| Formula | Case | Method | Remark | Free-surface segregation energy from an interstitial site in bulk RuAl (negative if bound) (solute on the RuAl fracture surface) [eV] |
|---|---|---|---|---|
| nitrogen interstitial at the coincident-site interface joining RuAl(110) to the Ti-terminated TiN(111) face | one solute atom per 1.64 nm², matched at 13:21 surface cells, rotated by 11.3°, TiN strained by 1.7% and -1.2% | DFT-r2SCAN | not checked against measurements; an idealized interface, with no sites tried inside the TiN; the conductor would break within itself first | -1.38 |